PdZrAs2, (100) film, about 8 Å thick (on the ordered crystal's own axes), with Pt for the outermost Pd by PBEsol => work function 4.64 eV
SnZr2MoS8 in C2/m, neutral Sn-on-Zr antisite, 24-atom cell, from the pure elements by PBEsol => ΔE_f 3.50 eV
beta-NiC2O4, V_O^{0} defect (2-fold site), cell size N_atoms = 28 by DD-RSH-CAM (remark: not the ground state) => calculated largest E_g near the Fermi energy 4.539 eV, calculated HOMO-LUMO gap 4.539 eV, total magnetization of the cell 8 Bohr magnetons, maximum local spin moment 1.858 Bohr magnetons
tetragonal Sc2ZrIn in I-4m2 by MACE-MPA-0 (machine-learned potential) => heat of formation -0.24 eV atom⁻¹
tetragonal CaRhAl5 in P4/mmm, Zr_Ca defect, 1 out of 4 by r2SCAN => DOS within ~0.4 eV of E_F 0.280 states/eV per atom
tetragonal Ta5Fe in P4/mmm, (101) slab, 9.1-Å-thick slab by r2SCAN+rVV10 => work function 3.78 eV
rhombohedral Ca3Ta3WN8 in R-3m, O_N defect (6-fold site), 1 out of 16 by HSE06 => DOS within ~0.4 eV of E_F 0.312 states/eV per atom
tetragonal IrGaAl4 in I4_1/amd by r2SCAN+rVV10+SOC => DOS within ~0.4 eV of E_F 0.311 states/eV per atom
VIr3 in Pm-3m, W substituting for Ir, 1 in 24 by MACE-MPA-0 (machine-learned potential) => ΔE_sub 0.64 eV
orthorhombic TaNbGe in Pnma by rev-vdW-DF2 => DOS within ~0.4 eV of E_F 0.403 states/eV per atom
orthorhombic CdGaNO in Pca2_1 by HSE06 => unit-cell parameter a 5.809 Å, unit-cell edge length b 6.905 Å, c-axis lattice parameter 5.357 Å, density ρ 6.559 g/cc, mean nearest-neighbour distance 1.988 Å, minimum distance between any two atoms 1.921 Å
monoclinic CuCrO2 in C2/m, H_i^{0} defect, 32-atom host supercell, chemical potentials taken from the elemental phases by HSE06 (remark: doubtful: it includes the strain energy of another functional's geometry) => ΔE_f 1.31 eV
CoTeBr in Pmmn, sheet, 2 layers by MVS => DOS within ~0.2 eV of E_F 0.374 states/eV per atom, spin polarisation near the Fermi level -17.56 %, maximum local spin moment 0.374 Bohr magnetons
tetragonal ScTiCu4GaAl in P4/mmm, Pb_Al defect, 1 out of 4 by r2SCAN+SOC (remark: doubtful: it includes the strain energy of another functional's geometry) => ΔE_sub 1.85 eV
hexagonal Sc3RuCoAl3Ga in P-6 by r2SCAN => density ρ 4.942 g/cc, mean nearest-neighbour distance 2.597 Å, unit-cell parameter a 7.320 Å, c-axis lattice parameter 3.226 Å, mean Ga–neighbor distance (4 nearest neighbors) 2.747 Å, mean Al–neighbor distance (4 nearest neighbors) 2.626 Å
TaIrNi4 in F-43m by SevenNet-l3i5 (machine-learned potential) => heat of formation -0.30 eV atom⁻¹
monoclinic HgZn4S2Te3 in Cm, (010) slab, 6.2-Å-thick slab by PBEsol => calculated smallest valence-to-conduction band gap at the same k-point 1.640 eV
orthorhombic AgGa2AsSe2 in F222 by HSE06 => calculated E_g 0.85 eV
monoclinic In3AsSb2 in Cm, In_As^{0} defect (5-fold site), cell size N_atoms = 24 by r2SCAN => DOS within ~0.4 eV of E_F 0.333 states/eV per atom
hexagonal Mn2ZnC in P6_3/mmc, (10-10) slab, 12.2-Å-thick slab by MACE-MPA-0 (machine-learned potential) => surface energy per unit area 2.27 J/m²
monoclinic Ga3AlAs2Sb2 in C2, Zn_Ga defect (site 2 of 2), 1 out of 12 by PBEsol => calculated largest E_g near the Fermi energy 0.509 eV, calculated HOMO-LUMO gap 0.000 eV
orthorhombic ZnSiN2 in Pna2_1, As_Si defect, 1 out of 8 by r2SCAN => total magnetization of the cell 1 Bohr magnetons, maximum local spin moment 0.246 Bohr magnetons
LiBi3O4At2 in Amm2 by HSE06 => heat of formation -1.23 eV atom⁻¹
CsAgCl2 in P4/nmm by r2SCAN+D3(BJ) (remark: doubtful: it includes the strain energy of another functional's geometry) => heat of formation -1.48 eV atom⁻¹